First-principles data

bare W(110) surface, ordered monolayer of the sulfonic acid C12H26O3S (R-SO3H → RSO3* + ½ H2, R = dodecyl), grafting density 4.04 molecules/nm², 2 per simulation cell; r²SCAN+rVV10 on rev-vdW-DF2 geometries (remark: not checked against measurements); reaction energy per molecule (from the uncoated surface and the gas, negative if favourable) -3.59 eV; work function of the uncoated surface 5.02 eV
bare Mo(110) surface, ordered monolayer of the phosphonic acid C12H27O3P (R-PO(OH)2 → RPO3* + H2, R = dodecyl), grafting density 4.09 molecules/nm², 2 per simulation cell; BEEF-vdW on rev-vdW-DF2 geometries (remark: not checked against measurements); reaction energy per molecule (from the uncoated surface and the gas, negative if favourable) -3.56 eV; work function of the uncoated surface 4.80 eV
α-Al2O3 (surface orientation (0001), no adsorbates), ordered monolayer of the amine C10H6F17N (R-NH2 → RNH2*, R = 1H,1H,2H,2H-perfluorodecyl), grafting density 2.04 molecules/nm², 2 per simulation cell; optB88-vdW on rev-vdW-DF2 geometries (remark: not checked against measurements); reaction energy per molecule (from the uncoated surface and the gas, negative if favourable) -3.08 eV
bare Cu(111), ordered monolayer of the thiol C10H5F17S (R-SH → RS* + ½ H2, R = 1H,1H,2H,2H-perfluorodecyl), 2.6 molecules per nm², 1 per cell; rev-vdW-DF2 (remark: not checked against measurements; without the metal adatoms that real thiolates bind); reaction energy per molecule (from the uncoated surface and the gas, negative if favourable) -1.58 eV; reaction energy per area (from the uncoated surface and the gas, negative if favourable) -4.1 eV/nm²
bare Co(0001) surface, ordered monolayer of the phosphonic acid C11H25O3P (R-PO(OH)2 → RPO3H* + ½ H2, R = undecyl), grafting density 3.17 molecules/nm², 1 per simulation cell; rev-vdW-DF2 (remark: not checked against measurements); reaction energy per molecule (from the uncoated surface and the gas, negative if favourable) -2.48 eV; reaction energy per area (from the uncoated surface and the gas, negative if favourable) -7.9 eV/nm²; work function of the uncoated surface 5.22 eV
bare (111) surface of Cu2O, ordered monolayer of the phosphonic acid C6H7O3P (R-PO(OH)2 → RPO3H* + H*, R = phenyl, H* on a surface anion), grafting density 4.84 molecules/nm², 3 per simulation cell; BEEF-vdW on rev-vdW-DF2 geometries (remark: not checked against measurements; a non-stoichiometric surface may be more stable; not every molecule is bonded to the surface; protons moved, so the layer isn't quite the equation's product; includes a rearrangement of the surface); reaction energy per molecule (from the uncoated surface and the gas, negative if favourable) -1.60 eV
bare monoclinic HfO2(-111), ordered monolayer of the phosphonic acid C6H6F9O3P (R-PO(OH)2 → RPO3H* + H*, R = 1H,1H,2H,2H-perfluorohexyl, H* on a surface anion), 3.44 molecules per nm², 3 per cell; r²SCAN+rVV10 on rev-vdW-DF2 geometries (remark: not checked against measurements); reaction energy per molecule (from the uncoated surface and the gas, negative if favourable) -4.00 eV
bare (100) surface of TiN, ordered monolayer of the thiol C11H24OS (R-SH → RS* + ½ H2, R = 11-hydroxyundecyl), grafting density 4.48 molecules/nm², 2 per simulation cell; r²SCAN+rVV10 on rev-vdW-DF2 geometries (remark: not checked against measurements); reaction energy per molecule (from the uncoated surface and the gas, negative if favourable) -2.33 eV; work function of the uncoated surface 2.78 eV
bare monoclinic ZrO2(-111), ordered monolayer of the amine C8H19N (R-NH2 → RNH2*, R = octyl), 2.25 molecules per nm², 1 per cell; BEEF-vdW on rev-vdW-DF2 geometries (remark: not checked against measurements); reaction energy per molecule (from the uncoated surface and the gas, negative if favourable) -1.42 eV
bare Ru(0001) surface, ordered monolayer of the thiol C7H8S (R-SH → RS* + ½ H2, R = benzyl), grafting density 3.17 molecules/nm², 1 per simulation cell; BEEF-vdW on rev-vdW-DF2 geometries (remark: not checked against measurements); reaction energy per molecule (from the uncoated surface and the gas, negative if favourable) -2.06 eV; work function of the uncoated surface 5.23 eV
α-quartz SiO2(0001) with 9.7 geminal silanols per nm², ordered monolayer of the aminosilane C15H35NOSi (O-H* + R-SiMe2(NMe2) → O-SiMe2R* + HNMe2, R = 11-hydroxyundecyl), 1.95 molecules per nm², 2 per cell; rev-vdW-DF2 (remark: not checked against measurements); reaction energy per molecule (from the uncoated surface and the gas, negative if favourable) -1.26 eV; reaction energy per area (from the uncoated surface and the gas, negative if favourable) -2.5 eV/nm²
clean monoclinic WO3(001), ordered monolayer of the carboxylic acid C11H5F17O2 (R-COOH → RCOO* + H*, R = 1H,1H,2H,2H-perfluorodecyl, H* on a surface anion), grafting density 3.69 molecules/nm², 2 per simulation cell; optB88-vdW on rev-vdW-DF2 geometries (remark: not checked against measurements; protons moved, so the layer isn't quite the equation's product); reaction energy per molecule (from the uncoated surface and the gas, negative if favourable) -2.63 eV
bare Ta(110) surface, ordered monolayer of the phosphonic acid C18H39O3P (R-PO(OH)2 → RPO3H* + ½ H2, R = octadecyl), grafting density 4.35 molecules/nm², 1 per simulation cell; BEEF-vdW on rev-vdW-DF2 geometries (remark: not checked against measurements); reaction energy per molecule (from the uncoated surface and the gas, negative if favourable) -3.90 eV; work function of the uncoated surface 5.01 eV
clean TiO2 anatase (101), ordered monolayer of the thiol C8H18S (R-SH → RS* + H*, R = octyl, H* on a surface anion), grafting density 5.17 molecules/nm², 2 per simulation cell; r²SCAN+rVV10 on rev-vdW-DF2 geometries (remark: not checked against measurements; protons moved, so the layer isn't quite the equation's product); reaction energy per molecule (from the uncoated surface and the gas, negative if favourable) -1.46 eV
bare Au(111) surface, ordered monolayer of the alkyne C10H18 (R-C≡CH → RCC* + ½ H2, R = octyl), grafting density 3.92 molecules/nm², 2 per simulation cell; optB88-vdW on rev-vdW-DF2 geometries (remark: not checked against measurements; without the herringbone reconstruction); reaction energy per molecule (from the uncoated surface and the gas, negative if favourable) -0.60 eV
H-terminated Ge(100)-(2×1) (one H per dimer atom), ordered monolayer of the alkene C10H20 (Ge-H* + R-CH=CH2 → Ge-CH2CH2R*, R = octyl), grafting density 3.13 molecules/nm², 1 per simulation cell; r²SCAN+rVV10 on rev-vdW-DF2 geometries (remark: not checked against measurements); reaction energy per molecule (from the uncoated surface and the gas, negative if favourable) -2.09 eV
β-Si3N4(0001) surface with 6.0 OH/nm² and 6.0 NH/nm², ordered monolayer of the silanetriol C12H12O3Si (O-H* + R-Si(OH)3 → O-Si(OH)2R* + H2O, R = biphenyl-4-yl), grafting density 2 molecules/nm², 1 per simulation cell; rev-vdW-DF2 (remark: not checked against measurements; the silanes aren't cross-linked); reaction energy per molecule (from the uncoated surface and the gas, negative if favourable) -1.27 eV; reaction energy per area (from the uncoated surface and the gas, negative if favourable) -2.5 eV/nm²
bare Pt(111) surface, ordered monolayer of the thiol C6H6S (R-SH → RS* + ½ H2, R = phenyl), grafting density 4.28 molecules/nm², 2 per simulation cell; rev-vdW-DF2 (remark: not checked against measurements); reaction energy per molecule (from the uncoated surface and the gas, negative if favourable) -1.64 eV; reaction energy per area (from the uncoated surface and the gas, negative if favourable) -7.0 eV/nm²; work function of the uncoated surface 5.99 eV
bare Ir(111), ordered monolayer of the carboxylic acid C19H38O2 (R-COOH → RCOO* + ½ H2, R = octadecyl), 3.93 molecules per nm², 1 per cell; rev-vdW-DF2 (remark: not checked against measurements; a thicker slab probably binds a little more strongly); reaction energy per molecule (from the uncoated surface and the gas, negative if favourable) -2.25 eV; reaction energy per area (from the uncoated surface and the gas, negative if favourable) -8.8 eV/nm²
Si(100)-(2×1), with one H on each dimer atom, ordered monolayer of the alkene C12H7F17 (Si-H* + R-CH=CH2 → Si-CH2CH2R*, R = 1H,1H,2H,2H-perfluorodecyl), 2.26 molecules per nm², 2 per cell; optB88-vdW on rev-vdW-DF2 geometries (remark: not checked against measurements); reaction energy per molecule (from the uncoated surface and the gas, negative if favourable) -2.54 eV